Computed values

compound	space group	functional	remark	result
monoclinic Ba₅InRh	C2/c, No. 15	r2SCAN	elastically unstable	elastic tensor component C44 -0.1 GPa; elastic tensor component C55 7.0 GPa; elastic tensor component C66 8.3 GPa; elastic tensor component C15 0.8 GPa; elastic tensor component C25 3.3 GPa; elastic tensor component C35 -1.1 GPa
monoclinic BaFeN₃	C2/m, No. 12	r2SCAN	-	elastic tensor component C46 -1.1 GPa